Simulation summary

r2SCAN predicts that S migration along the N-terminated Cu(111)/TiN(111) coincidence interface (4:3 supercell match, relative rotation 30°, with the strain (-2.4% and -2.4%) applied to TiN) (remark: this method missed its lab check; an idealized interface) has a segregation energy referenced to the solute's lowest-energy site in bulk Cu (negative values favor segregation) of -0.12 eV.